Computed values

Calculations on Ru diffusion via vacancies in gold dialuminide (Fm-3m) (substitutional on the Al site, paired with V_Al) with DFT (r2SCAN) yield a net atomic charge of Ru from Bader analysis, lowest-energy state of -1.46 e, a local magnetic moment on Ru in the most stable configuration of 0 Bohr magnetons, a ground-state relaxation volume of -6.1 Å³, a d<sub>min</sub>(Ru-Al) in the lowest-energy configuration of 2.57 Å and a d<sub>min</sub>(Ru-Au) in the lowest-energy configuration of 2.98 Å.
With DFT (r2SCAN), we obtain for Ru on Si's site in Mo3Si (Pm-3n) a Ru Bader charge of -0.89 e, a Ru site moment, m(Ru) of 0 Bohr magnetons, a defect relaxation volume of 3.2 Å³ and a d<sub>min</sub>(Ru-Mo) of 2.75 Å.
With r²SCAN on r²SCAN+rVV10 geometries, we obtain for a Ru atom (bonded to 7 C, and to Ta of the surface) of intact adsorbed Ru(EtCp)2 on bare cubic TaN(100), distorted (coverage 0.65 per nm²) (remark: the thin slab distorts; the surface is metastable, as it has a lower form; a lower magnetic state wasn't used; partly dissociated, with a bond stretched by over 18%; a bond of the surface opens) a Bader effective charge of ruthenium in the ground state of 0.06 e, an atoms-in-molecules (AIM) charge on Ru with the core vacancy present and its charge counted of -0.18 e and an adsorbate's uptake of Bader electrons in response to core ionisation (overstates the charge transfer) of 0.99.
Calculations on RuTi (Pm-3m) with DFT (r2SCAN) yield a Bader charge of Ru on the site beside 8 Ti and 6 Ru of -1.41 e and a Bader charge of Ti on the site beside 8 Ru and 6 Ti of 1.41 e.